Computed values

formula; case; functional; remark; Eb(H) at constant q = 0 (vs. free H atom, Eb > 0 means bound) [eV]
•N≡Ga3 dangling bond with an added H, near the interface of Si3N4 on polar-face GaN; 1.0 Å inside GaN from interface 2, Si3N4/GaN on the (000-1) N face; hybrid DFT (HSE06); "one site in one model; a nearby site is lower; a lower state of another sort isn't counted; a lower structure may be missing; a form with H as a separate proton is probably lower; not checked against measurements"; 4.28